the reaction Ti(N(CH3)2)(Cp)* → Ti(N(CH3)2)* + (Cp)* on Si-terminated C49-TiSi2(021) (axes a < c < b) by RPBE//rev-vdW-DF2 (remark: this method puts whole depositions too far uphill) => reaction energy (each species adsorbed separately) 0.50 eV